First-principles data

| compound | system | functional | remark | result |
|---|---|---|---|---|
| reactant complex of the gas-phase oxygen transfer Ru(tmm)(CO)2 + N2O → RuO(tmm)(CO)2 + N2 | singlet; tmm: trimethylenemethane | ωB97X-D3(BJ) | - | N-O distance (bond that the reaction breaks) 1.18 Å; N-O Mayer bond order (bond that the reaction breaks) 1.85; Ru-O distance (bond that the reaction forms) 4.40 Å; Ru-O Mayer bond order (bond that the reaction forms) 0.00 |
| F adatom on Ru(0001) precovered with 7.9 O atoms per nm² | surface cell area 1.02 nm² | rev-vdW-DF2 | - | shortest bond from adsorbate F to surface Ru 1.93 Å |
| missing oxygen atom in amorphous In-Zn oxide with an In-to-Zn atomic ratio of 1:5 | 24 potential electron traps sampled, Fermi level at the conduction band bottom | HISS | a learned potential made the glass; not checked against measurements | share of sites whose stable charge is 0 50 %; share of sites whose stable charge is +2 50 % |
| TMS-functionalized SiO₂(101) (α-cristobalite, 2.4 OTMS and 2.4 OH per nm²) | band of the symmetric C-H stretch of CH3 bonded to Si (12 modes per cell), cell area 1.6 nm² | rev-vdW-DF2 | such values missed their lab check in r2SCAN+rVV10; one of several forms of this termination | harmonic wavenumber (intensity-weighted mean) 2940 cm-1 |